DFT results

Crystal	Space group	System	Functional	Remark	Angle of the motion from the c axis (for the defect's F) [degrees]
wurtzite GaN	P63mc	Ge on Ga's site next to interstitial F, charge 0, Cs symmetry, local vibrational mode: the 6th highest of 8 found about its light atoms, mainly a stretch of Ge-F, in a phonon gap	r2SCAN meta-GGA	further local modes may be missing	80